DFT results

crystal	case	theory	remark	log10 of the uptake rate on Ru(0001) over that on methylated SiO2 (150 °C)	log10 of the uptake rate on Ru(0001) over that on methylated SiO2 (250 °C)	log10 of the uptake rate on Ru(0001) over that on methylated SiO2 (350 °C)
bare Ru(0001) versus amorphous SiO2 with 4.1 Si-CH3 per nm²	initial uptake of tricarbonyl(trimethylenemethane)ruthenium after the inhibitor aniline (100 Pa; a layer with a one-molecule gap in each cell wherever it stays), precursor at 10 Pa	transition-state theory on r²SCAN+rVV10 (no better than guessing on published processes)	this method missed its lab check on sticking probabilities; first steps on ideal surfaces, not a film's selectivity; one patch of a glass that a learned potential made; the slab may have a lower form; this approach missed its lab check on selectivity; uptake on Ru(0001) may be too high; uptake on methylated SiO2 is rough	19.5	16.2	13.9